Calculated properties

A surface Al atom (bonded to 5 O, and to N of the adsorbate; 1.9 Å below the adsorbate-free surface's top heavy atom) beside intact adsorbed benzotriazole on amorphous Al2O3 with 7.2 OH per nm² (coverage 0.90 per nm²) was studied in r2SCAN ΔSCF on r2SCAN+rVV10 geometries (remark: its lab check passed, but had no case like this; one small patch, and a learned potential made the glass; the surface is metastable, as it has a lower form), where its aluminum 2p3/2 core-electron binding energy shift (ΔCEBE) from the same level in the substrate equals 0.53 eV, its initial-state term of ΔEB(Al 2p3/2) relative to the substrate line equals 0.52 eV and its final-state component of the Al 2p3/2 CLS (referenced to the substrate line) equals 0.01 eV. A surface Al atom (bonded to 6 Ru and 3 Al, and to Cl of the adsorbate; level with the adsorbate-free surface's top heavy atom) beside reacted HCl (split into Cl (on Al and Ru) and H (on Ru)) on clean (110)-oriented RuAl surface (coverage 1.00 per nm²) was studied in r2SCAN ΔSCF on r2SCAN+rVV10 geometries (remark: its lab check passed, but had no case like this; other products may be lower), where its aluminum 2p3/2 core-electron binding energy shift (ΔCEBE) from the same level in the substrate equals 0.67 eV, its initial-state term of ΔEB(Al 2p3/2) relative to the substrate line equals 0.81 eV and its final-state component of the Al 2p3/2 CLS (referenced to the substrate line) equals -0.14 eV. An Al atom (bonded to 3 Cl, and to O of the surface) of intact adsorbed AlCl3 on Ru(0001) with one hcp-bound O atom per four top-layer Ru atoms (2×2 periodicity) (coverage 0.99 per nm²) was studied in r2SCAN ΔSCF on r2SCAN+rVV10 geometries (remark: not checked against measurements), where its Al 2p3/2 binding energy shift relative to Al bonded to 3 Cl in gas-phase AlCl3, with the work function of the adsorbate-free surface added equals -3.01 eV, its aluminum 2p3/2 chemical shift (initial-state part, relative to aluminum bonded to 3 Cl in AlCl3 vapour, after adding the work function of the surface without adsorbates) equals -0.96 eV and its screening contribution to the Al 2p3/2 binding energy shift with respect to Al bound to 3 Cl in gaseous AlCl3, with the work function of the adsorbate-free surface added equals -2.05 eV. Within HSE06 ΔSCF on r2SCAN+rVV10 geometries, a surface Al atom (bonded to F and 3 N; 1.7 Å below the adsorbate-free surface's top heavy atom; one of 4 alike) beside reacted SiCl4 (split into Cl3Si (on F) and Cl (on Al)) on partially F-terminated AlN(0001) (three F to every four top Al atoms) (coverage 1.00 per nm²) (remark: its lab check passed, but had no case like this; the slab has an unscreened polarization field; the slab's own field lowers the top's lines by roughly 0.55 eV against the substrate's; other products may be lower) is found to have an aluminum 2p3/2 core-electron binding energy shift (ΔCEBE) from the same level in the substrate of -0.33 eV. A surface Al atom (bonded to 6 Ni and 4 Al, and to Co of the adsorbate; level with the adsorbate-free surface's top heavy atom) beside intact adsorbed Co(CO)3(NO) on clean (110)-oriented NiAl surface (coverage 1.08 per nm²) was studied in RPBE ΔSCF on r2SCAN+rVV10 geometries (remark: its lab check passed, but had no case like this), where its aluminum 2p3/2 core-electron binding energy shift (ΔCEBE) from the same level in the substrate equals -0.02 eV. An Al atom (in AlClHO; bonded to O and Cl, and to 2 O of the surface) of the adsorbed product of the step O-AlCl2* + H2O → O-AlCl(OH)* + HCl (earlier: AlCl3 monomer binds at O-H and loses Cl as HCl) on amorphous InGaZnO4 with 6.9 OH per nm² (coverage 0.86 per nm²) was studied in r2SCAN ΔSCF on r2SCAN+rVV10 geometries (remark: not checked against measurements; one small patch, and a learned potential made the glass; the surface is metastable, as it has a lower form; the product may have lower forms), where its Al 2p3/2 binding energy shift relative to Al bonded to 3 Cl in gas-phase AlCl3 equals -4.07 eV, its initial-state term of ΔEB(Al 2p3/2) relative to Al attached to 3 Cl in AlCl3 gas equals -3.11 eV and its final-state term of ΔBE(Al 2p3/2) vs. gas-phase AlCl3 (reference Al bonded to 3 Cl) equals -0.96 eV. Within HSE06 ΔSCF on r2SCAN+rVV10 geometries, an Al atom (bonded to 3 Cl, and to O of the surface) of intact adsorbed AlCl3 on α-cristobalite SiO2(101) with 2.4 OSiMe3 and 2.4 OH per nm² (coverage 0.61 per nm²) (remark: not checked against measurements; one of several forms of this termination) is found to have an Al 2p3/2 binding energy shift relative to Al bonded to 3 Cl in gas-phase AlCl3 of -2.36 eV. An Al atom (in CH3AlCl; bonded to C and Cl, and to 3 N of the surface) of the adsorbed product of the step N-H* + AlMe2Cl → N-AlMeCl* + CH4 on β-Si3N4(0001) (6.0 NH2/nm², 6.0 NH/nm²) (coverage 0.67 per nm²) was studied in HSE06 ΔSCF on r2SCAN+rVV10 geometries (remark: not checked against measurements; the product may have lower forms), where its Al 2p3/2 core-level shift with respect to Al bound to 2 C and Cl in gaseous dimethylaluminum chloride equals -2.91 eV.